DFT results

GeAs, Al_{Ge} center (site 3 of 3) in a sheet, 5.56% Al substitution; rev-vdW-DF2; work function φ: 5.30 eV
CoNiAl2, (110) slab, roughly 10 angstroms thick; PBEsol; work function φ: 4.70 eV
FeB-type TiSi (space group #62), (001) surface plane, 5.0 Å thick; PBE; work function φ: 4.30 eV
WTiO4 (space group #65), (010) surface plane, 3.4 Å thick; PBEsol; work function φ: 4.73 eV
face-centered cubic Li, (001) surface plane, 8.6 Å thick; PBEsol; work function φ: 3.12 eV; vs experiment: Li (bcc, Im-3m): work function 2.9 eV (polycrystal, field emission)
ZrGeTe (space group #129), (100) surface plane, 9.6 Å thick; HSE06+D3(BJ); work function φ: 4.41 eV
NbWMo (space group #42), (010) surface plane, 4.5 Å thick; PBEsol; work function φ: 4.57 eV
WTi3C4 (space group R-3m), (11-20) surface, 4.6 Å film; PBEsol; work function φ: 3.89 eV
hexagonal Na3Bi (space group #194), (0001) surface plane, 8.4 Å thick; LDA; work function φ: 4.09 eV
ScNbC2 (space group #166), (11-20) surface plane, 9.6 Å thick; PBEsol; work function φ: 3.53 eV
CoPd (space group #194), (10-10) surface plane, 6.9 Å thick; PBEsol; work function φ: 5.10 eV
TiW2CN2 (space group #187), (11-20) surface plane, 5.7 Å thick; PBEsol; work function φ: 4.38 eV
FeB4 (space group Pnnm), (010) surface, 5.3 Å film; PBEsol (remark: doubtful); work function φ: 5.94 eV
Be3Ni (space group #139), (100) surface plane, 6.3 Å thick; PBE; work function φ: 4.68 eV
NaGa4, (100) film, about 8 Å thick, with In for the outermost Ga; optB88-vdW; work function φ: 4.03 eV
ZrMoSe2Te2 (space group #8), two-dimensional (2D) nanosheet, 1-layer-thick film; PBE+D3(BJ); work function φ: 4.77 eV